First-principles data

Q: What does PET-OMat-S (machine-learned potential) give for tetragonal Zr4PdHg [P4/mmm]?
A: The ΔE_f is -0.3 eV atom⁻¹.

Q: What does PET-MAD-S 1.6 (machine-learned potential) give for Rh2PtCu3 [Amm2]?
A: The ΔE_f is 0.0 eV atom⁻¹.

Q: What does DFT (r2SCAN) give for orthorhombic Zr3Al [Pmmn]?
A: The ΔE_f is -0.3 eV atom⁻¹.

Q: What does rev-vdW-DF2 give for monoclinic Hf2ZrS2Se2Te2 [C2/m]?
A: The ΔE_f is -1.3 eV atom⁻¹.